First-principles data

3R-NbS2 in R3m, sheet, 3 layers | PBE+D3(BJ) | cleaving energy 0.58 J m⁻²
α-dibismuth triselenide, two-dimensional crystal, 1 layer | PBE+D3(BJ) | cleaving energy 0.40 J m⁻²
monoclinic In6SSe3Te2 in No. 8, two-dimensional crystal, 1 layer | PBE+D3(BJ) | cleaving energy 0.28 J m⁻²
rhombohedral Bi2SeTe2 in No. 166, two-dimensional crystal, 3 layers | LDA | cleaving energy 0.27 J m⁻²
trigonal SSeSi in No. 156, two-dimensional crystal, 1 layer | PBE+D3(BJ) | cleaving energy 0.37 J m⁻²
trigonal SSeW in No. 164, two-dimensional crystal, 4 layers | PBE+D3(BJ) | cleaving energy 0.57 J m⁻²
monoclinic Bi2Sb2SeTe5 in No. 6, two-dimensional crystal, 3 layers | PBE+D3(BJ) | cleaving energy 0.42 J m⁻²
orthorhombic C (carbon) in No. 69, two-dimensional crystal, 3 layers | r2SCAN+rVV10 | cleaving energy 0.41 J m⁻²
monoclinic BiSbSeTe2 in No. 12, two-dimensional crystal, 1 layer | PBE+D3(BJ) | cleaving energy 0.44 J m⁻²
alpha-MgCl2 in R-3m, sheet, 3 layers | PBE+D3(BJ) | cleaving energy 0.21 J m⁻²
3R-MoSe2 in R3m, sheet, 1 layer | MACE-MPA-0+D3(BJ) (machine-learned potential) | cleaving energy 0.49 J m⁻²
beta-GaS in P63/mmc, sheet, 1 layer | vdW-DF2 | cleaving energy 0.25 J m⁻²